compound	system	method	remark	shortest bond length between an Bi atom of the adsorbate and an Cu atom of the surface [angstrom]
Bi(NMe2)3 adsorbed on bare Cu(111)	adsorbed without dissociation, 0.67/nm²	vdW-DF2	partly dissociated, with a bond stretched by over 18%; at best metastable, as a reacted form is lower in r2SCAN+rVV10	2.83